DFT results

Calculations on YHfRh2 (P4/mmm) with DFT (r2SCAN) yield a Fermi-level DOS projected onto Y 4d orbitals (per eV per Y atom) of 0.32, a Fermi-level DOS projected onto Hf 5d orbitals (per eV per Hf atom) of 0.73 and a Fermi-level DOS projected onto Rh 4d orbitals (per eV per Rh atom) of 0.54. Calculations on Y2Ni3CuSn4 (P-4m2) with DFT (r2SCAN) yield a Fermi-level DOS projected onto Y 4d orbitals (per eV per Y atom) of 0.59, a Fermi-level DOS projected onto Ni 3d orbitals (per eV per Ni atom) of 0.42, a Fermi-level DOS projected onto Cu 3d orbitals (per eV per Cu atom) of 0.093, a Fermi-level DOS projected onto Sn 5s orbitals (per eV per Sn atom) of 0.030 and a Fermi-level DOS projected onto Sn 5p orbitals (per eV per Sn atom) of 0.28. Calculations on La4RuCu (C2/c) with DFT (r2SCAN) yield a Fermi-level DOS projected onto La 5d orbitals (per eV per La atom) of 1.12, a Fermi-level DOS projected onto La 4f orbitals (per eV per La atom) of 0.11, a Fermi-level DOS projected onto Ru 4d orbitals (per eV per Ru atom) of 0.53 and a Fermi-level DOS projected onto Cu 3d orbitals (per eV per Cu atom) of 0.12. With r²SCAN+rVV10, we obtain for Ba6AsTe2I3 (C2/m) a Fermi-level DOS projected onto Ba 5d orbitals (per eV per Ba atom) of 0.70, a Fermi-level DOS projected onto As 4s orbitals (per eV per As atom) of 0.001, a Fermi-level DOS projected onto As 4p orbitals (per eV per As atom) of 0.048, a Fermi-level DOS projected onto Te 5s orbitals (per eV per Te atom) of 0.001, a Fermi-level DOS projected onto Te 5p orbitals (per eV per Te atom) of 0.035 and a Fermi-level DOS projected onto I 5p orbitals (per eV per I atom) of 0.032. Calculations on Ca3MgRh (C2/m) with DFT (r2SCAN) yield a Fermi-level DOS projected onto Ca 3d orbitals (per eV per Ca atom) of 0.43 and a Fermi-level DOS projected onto Rh 4d orbitals (per eV per Rh atom) of 0.23. With DFT (r2SCAN), we obtain for BaGa2Si2 (Pnma) a Fermi-level DOS projected onto Ba 5d orbitals (per eV per Ba atom) of 0.080, a Fermi-level DOS projected onto Ga 4s orbitals (per eV per Ga atom) of 0.025, a Fermi-level DOS projected onto Ga 4p orbitals (per eV per Ga atom) of 0.061 and a Fermi-level DOS projected onto Si 3p orbitals (per eV per Si atom) of 0.13. Calculations on ErPdP (Pnma) with DFT (r2SCAN) yield a Fermi-level DOS projected onto Er 5d orbitals (per eV per Er atom) of 0.044, a Fermi-level DOS projected onto Pd 4d orbitals (per eV per Pd atom) of 0.009 and a Fermi-level DOS projected onto P 3p orbitals (per eV per P atom) of 0.005. With DFT (r2SCAN), we obtain for Ho2Co2Al (Immm) a Fermi-level DOS projected onto Ho 5d orbitals (per eV per Ho atom) of 0.56, a Fermi-level DOS projected onto Co 3d orbitals (per eV per Co atom) of 0.74 and a Fermi-level DOS projected onto Al 3p orbitals (per eV per Al atom) of 0.57. With DFT (r2SCAN), we obtain for IrZn2 (Pnma) a Fermi-level DOS projected onto Ir 5d orbitals (per eV per Ir atom) of 0.47 and a Fermi-level DOS projected onto Zn 3d orbitals (per eV per Zn atom) of 0.013. With DFT (r2SCAN), we obtain for La2Pd8P (Amm2) a Fermi-level DOS projected onto La 5d orbitals (per eV per La atom) of 0.28, a Fermi-level DOS projected onto La 4f orbitals (per eV per La atom) of 0.045, a Fermi-level DOS projected onto Pd 4d orbitals (per eV per Pd atom) of 0.28 and a Fermi-level DOS projected onto P 3p orbitals (per eV per P atom) of 0.49. Calculations on Co5Ga6 (Immm) with DFT (r2SCAN) yield a Fermi-level DOS projected onto Co 3d orbitals (per eV per Co atom) of 0.63, a Fermi-level DOS projected onto Ga 4s orbitals (per eV per Ga atom) of 0.014 and a Fermi-level DOS projected onto Ga 4p orbitals (per eV per Ga atom) of 0.16. Calculations on Ba6Ge5N2 (Pmmn) with DFT (r2SCAN) yield a Fermi-level DOS projected onto Ba 5d orbitals (per eV per Ba atom) of 0.18, a Fermi-level DOS projected onto Ge 4s orbitals (per eV per Ge atom) of 0.003, a Fermi-level DOS projected onto Ge 4p orbitals (per eV per Ge atom) of 0.23 and a Fermi-level DOS projected onto N 2p orbitals (per eV per N atom) of 0.056.